With DFT (r2SCAN), we obtain for the BaPt₅ (10-10) surface (space group P6/mmm, No. 191) (top layer BaPt, then Pt) a work function of 2.98 eV.
With DFT (r2SCAN), we obtain for the (10-11) surface of LaMo6Se8 (space group R-3) (ending in half a plane of La over Se) a work function of 4.53 eV.
With DFT (r2SCAN), we obtain for the (110) surface of Y2Rh3Ge5 (space group Ibam) (ending in half a plane of Rh over Ge) a work function of 4.27 eV.
Calculations on the Sr₁₁In₃Al₄ (100) surface (space group Fm-3m, No. 225) (top layer 4 Sr, then 4 Sr and 4 Al) with DFT (r2SCAN) yield a work function of 2.43 eV.